formula & system & method & remark & result \\
\hline
parallel-plate capacitor of wurtzite-type Al0.67Sc0.33N(0001) with both Mo(110) plates grounded & 8 cation planes thick, ordered alloy with zigzag chains of the rarer cation, bcc Mo strained to fit the film, abrupt single-domain model, with Al in place of all the outermost cations at its top interface, polarized away from the top interface, planes counted from the interface that the polarization points away from & r²SCAN+rVV10 & not checked against measurements & polar cation–anion off-centring along the film normal in cation layer 7 0.52 Å; polar cation–anion off-centring along the film normal in cation layer 8 0.55 Å \\
amorphous SiBCN with 8 at.% H (Si28B24N54C8H10 model) & reaction B-N + CH3OH → B-OCH3 + H-N of one molecule with one B-N bond, at one 1.46 Å bond picked for a low transition state, with the attacked B bonded to 2 N and 1 C, and the leaving N to 1 B and 2 Si at angles of 109° and 114° to the bond & r²SCAN+rVV10 & this method missed its lab check on reaction energies; the glass is a bond-switching model; this glass's gap and easiest reactions may be those of defects; the attacked bond doesn't fully break & product-state energy with the free molecule plus empty glass as the zero of energy (negative = more stable) -0.88 eV \\